First-principles data

Crystal, Space group, System, Method, Remark, Result, experiment
cubic GaIrHfMg, F-43m, -, r2SCAN, -, static k value 32.6, -
W6Al2GaC3, Cm, -, PBEsol, -, electronic density of states near the Fermi level (within about 0.4 eV) 0.606 states/eV per atom; VRH shear modulus G 99.24 GPa; VRH Young's modulus 261.6 GPa; highest Γ-point phonon frequency of the simulation cell 725.5 cm^-1; alloy formation enthalpy from the R3m parent compounds W₂GaC and W₂AlC 3.118 meV atom⁻¹; Voigt-Reuss-Hill Poisson ratio ν_VRH 0.318, -
cubic In₂Pd, Fm-3m, -, PET-OMAD-S (machine-learned potential), -, lowest ω_opt(Γ) (< 0 if imaginary) 127.4 cm^-1, -
tetragonal ordered Ba₀.₈Ca₀.₂Te, I4/mmm, +0.8% biaxial strain in the (110) plane, r2SCAN, without LO-TO splitting, maximum zone-center phonon frequency (no LO-TO splitting) 160 cm^-1, -
NiCo, Pm-3m, -, HISS, -, electronic density of states near the Fermi level (within about 0.2 eV) 0.600 states/eV per atom; spin polarization near E_F -61.59 %; largest single-site spin moment (m_max) 2.137 Bohr magnetons, "NiCo (Fm-3m): ordered moment 1.8 μB (for Co, neutron diffraction)"
triclinic AgTiF₆, P-1, -, LDA, doubtful: the gap is so narrow that the bands may be crossed or inverted, calculated bandgap 0.06 eV, -
Hg5ZnS2Te4, P3m1, -, Stillinger-Weber (force field), without LO-TO splitting, maximum zone-center phonon frequency (no LO-TO splitting) 388 cm^-1, -
orthorhombic ordered GaP₀.₇₅Sb₀.₂₅, Amm2, -, optB86b-vdW, doubtful: it includes the strain energy of another functional's geometry, formation energy per atom -0.27 eV per atom, -